At the rev-vdW-DF2 level, Nb in place of one Ta atom in the top plane of the Ta(110) surface shows a height of Nb relative to the top atomic plane of the clean surface of 0.03 Å, a Nb off-centering distance of 0.03 Å, a Nb–Ta NN distance of 2.80 Å, an atoms-in-molecules (AIM) charge of niobium of -0.01 e and a maximum relaxation distance of any host atom of 0.03 Å.
At the rev-vdW-DF2 level, Nb substituting for one Si atom at a depth of 4.2 Å in Si-terminated RhSi(011) (MnP structure) (axes chosen so that b < a < c) (remark: a whole plane shifted sideways, so it may depend on the slab's size) shows a height of Nb relative to the top atomic plane of the clean surface of -4.24 Å, a Nb off-centering distance of 0.57 Å, a Nb–Rh NN distance of 2.44 Å, a Nb–Si NN distance of 2.83 Å, an atoms-in-molecules (AIM) charge of niobium of 1.36 e and a maximum relaxation distance of any host atom of 0.62 Å.